First-principles data

Calculations on an O atom (bonded to 1 In and 3 Zn; 3.12 Å from the defect) at an O vacancy (charge +2; the missing O was bonded to 1 Ga and 3 Zn; nearest metals Zn at 2.1 Å, Zn at 2.6 Å, Zn at 2.7 Å, Ga at 2.9 Å and In at 3.5 Å) in InGaZnO4 in the amorphous state with LAK on r2SCAN geometries (remark: such values missed their lab check; a learned potential made the glass) yield a quadrupole coupling C_Q of ¹⁷O of -1.62 MHz.